Calculated properties

Cs2VO(P2O7) [Pnma] by r2SCAN+U => E_VBM − E_VBM(opposite spin) 1.46 eV, E_CBM(opposite spin) − E_CBM 0.71 eV
RbMnGaF6 [P312, #149] by r2SCAN+U => E_VBM − E_VBM(opposite spin) 2.95 eV, E_CBM(opposite spin) − E_CBM 0.25 eV
V3BO6 [Pnma, #62] by r2SCAN+U => E_VBM − E_VBM(opposite spin) 2.78 eV, E_CBM(opposite spin) − E_CBM 1.40 eV
Cs2KNiF6 [I4/mmm] by r2SCAN+U => E_VBM − E_VBM(opposite spin) 0.81 eV, E_CBM(opposite spin) − E_CBM 1.43 eV